Compound & Symmetry & Case & Method & Remark & Formation enthalpy [eV] \\
\hline
AsGa4Sb3 & Cm & neutral arsenic vacancy (V_As) (site 1 of 2), relative to the pure elements, supercell of 32 atoms & r²SCAN & - & 3.26 \\
Al3AsGa3P5 & P2 & neutral gallium-on-phosphorus antisite (Ga_P) (site 1 of 3), relative to the pure elements, supercell of 24 atoms & HSE & doubtful: it includes the strain energy of another functional's geometry & 3.29 \\
BaAu2O2 & I41/amd & neutral O vacancy, 30-atom cell, from the pure elements & SevenNet-l3i5 (machine-learned potential) & - & 1.94 \\
C3Nb2VW & R3m & neutral niobium vacancy (Vac_Nb) (3-fold site), relative to the pure elements, supercell of 28 atoms & GGA-PBEsol & - & 3.52 \\
AsNi2PRh2 & P4mm & neutral arsenic vacancy (V_As), relative to the pure elements, supercell of 24 atoms & PET-OMat-S (machine-learned potential) & - & 2.92 \\
Ga5InP6 & P2 & neutral phosphorus vacancy (V_P) (next to 3 Ga and 1 In), relative to the pure elements, supercell of 24 atoms & HSE & doubtful: it includes the strain energy of another functional's geometry & 3.23 \\
EuCl2 & Pnma & neutral Eu vacancy, 24-atom cell, Eu-rich & MACE-MPA-0 (machine-learned potential) & - & 4.76 \\
Na2InBiI6 & R3 & neutral Na vacancy (site 2 of 2), 40-atom cell, from the pure elements & r²SCAN & - & 2.89 \\
Pb5SSe3Te & Cm & neutral Pb vacancy (next to 2 S, 3 Se and 1 Te), 30-atom cell, from the pure elements & r2SCAN+rVV10 & doubtful & 2.17 \\
BiLa14Mg & P4/mmm & neutral lanthanum vacancy (V_La) (site 4 of 5), relative to the pure elements, supercell of 32 atoms & r²SCAN & - & 1.51 \\
Cd3HgTe6Zn2 & P3m1 & neutral copper in an interstitial position (Cu_i), relative to the pure elements, supercell of 36 atoms & r²SCAN & doubtful: it includes the strain energy of another functional's geometry & 2.09 \\
Hf2Pd9Sn & P4/mmm & neutral Pd-on-Hf antisite, 24-atom cell, from the pure elements & r2SCAN+SOC & doubtful: it includes the strain energy of another functional's geometry & 3.51 \\
Hf5Sb3Zn & P6_3/mcm & neutral native zinc interstitial (Zn_i), relative to the pure elements, supercell of 36 atoms & PET-MAD-S 1.6 (machine-learned potential) & - & 4.04 \\
Cr3KO8 & P-1 & neutral chromium vacancy (V_Cr) (4-fold site), relative to the pure elements, supercell of 36 atoms & r2SCAN+rVV10 & - & 9.33 \\
Sc6RhTe2 & P31m & neutral Rh-on-Sc antisite (14-fold site), 27-atom cell, from the pure elements & r2SCAN+SOC & doubtful: it includes the strain energy of another functional's geometry & 0.09 \\
Cu2Fe2La3Si4 & Immm & neutral boron in an interstitial position (B_i), relative to the pure elements, supercell of 33 atoms & SevenNet-l3i5 (machine-learned potential) & - & 1.21 \\